First-principles data

Compound	Space group	Case	Functional	Remark	Result
zinc-blende BP	F-43m	Ta on B's site, charge +2, Ta relaxed off the site	HSE06 (partly with r2SCAN force constants) + T-matrix	not checked against measurements; from a small supercell, whose images affect the defect strongly	resonant phonon-scattering frequency 3.1 THz
gaseous WCl5(OH2)⁻	-	anion of: aquapentachlorotungsten	ωB97M-V//ωB97X-D3(BJ)	-	ground-state spin multiplicity 3
gallium antimonide	-	Si interstitial (Siᵢ)	r2SCAN+rVV10 with HSE06 band edges	an unsure finite-size correction; a lower state may be missing; a charge may not be stable	zero phonon line (hole capture at charge +1) 0.55 eV; relaxation energy (hole capture at charge +1) 0.26 eV; mean phonon energy (hole capture at charge +1) 18 meV; lower bound on the Huang Rhys factor (hole capture at charge +1) 14.4; classical barrier to nonradiative capture (hole capture at charge +1) 0.08 eV; emission width at 300 K (hole capture at charge +1) 0.28 eV
baddeleyite-type hafnium oxide	-	O interstitial (Oᵢ), charge 0, on the O site with 3 Hf at 2.04 to 2.14 Å, atom: O with 1 O at 1.49 Å and 3 Hf at 2.15 to 2.28 Å, bonded to the defect's own O	PBEsol ΔSCF on r2SCAN geometries	such values missed their lab check; less sure, as charge may have moved towards the hole	core-level O 1s binding-energy shift (relative to the same site in the perfect crystal) 2.54 eV; core-level O 1s binding-energy shift (relative to the mean over O's sites in the perfect crystal) 2.30 eV
HCN on the mixed aluminum/scandium-terminated Al₃Sc (111) surface	-	-	rev-vdW-DF2	this method missed its lab check on binding energies	harmonic free energy of adsorption at 10 Pa (200 °C) -0.52 eV; harmonic free energy of adsorption at 10 Pa (300 °C) -0.26 eV; harmonic free energy of adsorption at 10 Pa (400 °C) -0.01 eV
adsorbed CH₃O on Mo(110) with preadsorbed F at 10.7 atoms/nm²	-	1.12 nm² cell	rev-vdW-DF2	the layer has a lower arrangement that the search missed	shortest bond from adsorbate O to surface Mo 2.08 Å; longest C-H bond length within the adsorbate 1.10 Å; C-O bond length within the adsorbate 1.46 Å
cubic yttrium oxide	-	substitutional Be on the Y site (Be(Y)), on the 8a site with 6 O neighbours at a mean 2.28 Å	r²SCAN	this charge state isn't settled	distance from the Be atom to its nearest neighbour, O (charge -1) 1.60 Å; displacement of the Be atom from the lattice site (charge -1) 1.05 Å
adsorbate-free Rh(111)	-	Al atom (bonded to 3 C, and to 3 Rh of the surface) of intact adsorbed AlMe3, coverage 1.01 per nm²	r2SCAN on r2SCAN+rVV10 geometries	-	Bader charge of Al (ground state) 2.18 e; Bader charge of Al (with the core hole, counting its charge) 1.61 e; adsorbate's gain of Bader electrons with the core hole (which overstates the charge transfer) 1.30
polar orthorhombic (Pca21) ZrO2 with Sc on 6.25% of the cation sites and compensating vacancies on 1.56% of the O sites	-	(111) film at -1% biaxial strain, one quasi-random Zr30Sc2O63 cell, uniform polarization reversal with the polar and spacer layers swapping roles	r2SCAN+rVV10	-	mean travel of the anions relative to the cations 0.563 Å; effective charge of an anion over its travel -1.97 e
interstitial N at the tetragonal MoSi₂(110)/Si-terminated 3C-SiC(111) coincidence interface	-	most stable site, one solute atom per 0.71 nm², matched at 4:9 surface cells, rotated by 0.1°, SiC strained by -2% and -2.3%	r²SCAN	an idealized interface, with no sites tried inside the SiC	shortest N-Si distance from the solute 1.77 Å; Bader charge of the N solute -2.29 e; Voronoi volume of the N solute 10.4 Å³
polar orthorhombic (Pca21) Hf0.5Zr0.5O2 with Ga on 3.12% of the cation sites and F on 1.56% of the anion sites	-	stress-free, one quasi-random Zr16Hf15GaO63F cell, uniform polarization reversal through the tetragonal structure	DFT-LDA	not checked against measurements	switching barrier 49.0 meV per formula unit; energy of the reversed state relative to the start, with the dopants left in place 11.4 meV per formula unit; spontaneous polarization (half the charge switched along c) 53.5 μC/cm²
HF₂⁻-induced Si–Si cleavage of Si(OH)₃-SiH₃ in water (cluster model for Si)	-	6 further explicit waters, etchant at 1 mol/L, associative path	ωB97M-V/SMD//B3LYP-D4	this method missed its lab check	electronic energy of the reactant complex relative to the separated reactants -40.3 kJ/mol; electronic energy of the first transition state relative to the separated reactants (Si-F forms) -4.5 kJ/mol; electronic energy of the intermediate relative to the separated reactants (adduct) -32.8 kJ/mol; electronic energy of the second transition state relative to the separated reactants (Si-Si breaks and 2 H transfers) 7.3 kJ/mol; electronic energy of the product complex relative to the separated reactants -159.4 kJ/mol
amorphous ternary oxide containing indium and zinc in a mole ratio of 1 to 2	-	O vacancy (charge +1; the missing O was bonded to 2 In and 2 Zn; nearest metals In at 2.0 Å, Zn at 2.1 Å, In at 2.2 Å, Zn at 2.9 Å and Zn at 3.5 Å)	r²SCAN	not checked against measurements; a learned potential made the glass; it may ionize in a larger cell; this form is never the stable one in HSE06	standard deviation of the whole ESR pattern from In, Ga and H hyperfine splittings 153.4 mT; standard deviation of the whole ESR pattern from In, Ga and H hyperfine splittings (without the nucleus that adds most) 96.6 mT; participation ratio of the spin (as a share of a cell of about 160 atoms) 0.142
Al₂O₃ (amorphous, 7.2 surface F per nm²)	-	reaction F* + SiMe3(NMe2) → NMe2* + SiMe3F (SiMe3(NMe2) = (dimethylamino)trimethylsilane), 1.11 nm² cell	r2SCAN+rVV10	one patch of a glass that a learned potential made; other bonds change too; the slab has a lower form	Bader charge of the reacting Al atom at the transition state 2.59 e; Bader charge of the reacting F atom at the transition state -0.92 e; Bader charge of the reacting Si atom at the transition state 2.94 e; Bader charge of the reacting N atom at the transition state -1.42 e
HZO	#7	O interstitial (Oᵢ), an ordered alloy, in its lowest form at each charge	HSE	not checked against measurements	transition level above the valence band top at a hydrostatic volume change of -1.5% (0/-2) 2.337 eV; transition level above the valence band top at a hydrostatic volume change of +1.5% (0/-2) 2.330 eV; transition level above the valence band top at -2% biaxial strain in the (001) plane (0/-2) 2.260 eV; transition level above the valence band top at +2% biaxial strain in the (001) plane (0/-2) 2.333 eV; transition level above the valence band top at -1% strain under uniaxial stress along [100] (0/-2) 2.302 eV; transition level above the valence band top at +1% strain under uniaxial stress along [100] (0/-2) 2.355 eV
clean (111) surface of platinum	-	one impact of a neutral 6.8 eV Xe atom, incident at 30° from the normal, on a line that passes 0.85 Å from Pt at the top and 1.93 Å from Pt at the top, slab at 0 K	r2SCAN molecular dynamics	one trajectory, not a mean	kinetic energy of the atoms that stay (at the run's end, after 377 fs) 2.26 eV; gain in potential energy (at the run's end, after 377 fs) 1.27 eV; energy carried off by the damping that stands for the surrounding solid (at the run's end, after 377 fs) 0.78 eV